Within DFT-r2SCAN, Cu4Pd4Ba3 [I-43m, #217] is found to have an optical dielectric constant (real part, 633 nm) of -3.5 and a dielectric loss factor ε″ at 633 nm wavelength of 21.
Within DFT-HSE06, Rb3In3RuO8 [R-3m] is found to have a calculated Eg of 2.04 eV.
Within DFT-r2SCAN, TaGdBa2O6 [Fm-3m, #225] is found to have a highest nuclear quadrupole resonance frequency of oxygen of 0.209 MHz.
Fe2ErB2 [I4/mmm, #139] was studied in DFT-r2SCAN, where its bulk elastic modulus equals 171 GPa.
OsNdSi3 [I4mm, #107] was studied in DFT-r2SCAN, where its mean Bader atomic volume of neodymium equals 18.6 Å^3, its mean Bader atomic volume of osmium equals 24.8 Å^3 and its mean Bader atomic volume of silicon equals 15.3 Å^3.
Within DFT-r2SCAN, Pt7ZnSi2 [I4/mmm] is found to have an interband imaginary permittivity ε″ at 3 eV of 13 and an interband imaginary permittivity ε″ at 5 eV of 6.4.
Within DFT-r2SCAN, Ni12Mn3Ge [P4/mmm, #123] is found to have a Mn-3d N(EF) per eV per Mn atom of 0.20, a Ni-3d N(EF) per eV per Ni atom of 0.53, a Ge-4s N(EF) per eV per Ge atom of 0.045 and a Ge-4p N(EF) per eV per Ge atom of 0.25.
Be2SrK2Cl8 [R-3m, #166] was studied in DFT-r2SCAN, where its m* of holes parallel to the (001) plane equals 3.5 m_e and its c-axis hole effective mass equals 7.0 m_e.